When the gas-phase dissociative ionization e⁻ + InMeI2 → InMeI⁺ + I + 2 e⁻ is calculated with r2SCAN-D4//ωB97X-D3(BJ) (remark: not checked against measurements), the thermodynamic threshold (T = 0 K) is 9.53 eV.

We ran ωB97M-V//ωB97X-D3(BJ) on the gas-phase dissociative ionization e⁻ + Ni(MeCp)(OH) → Ni(MeCp) + OH⁺ + 2 e⁻ (remark: not checked against measurements) and found that its thermodynamic threshold (T = 0 K) is 17.00 eV.